(110)-oriented CsCl-type SmRh surface
functional: DFT (PBE)
workfunction: 3.4 eV

(111)-oriented Ac3In surface (#221)
functional: r2SCAN+rVV10
workfunction: 3.0 eV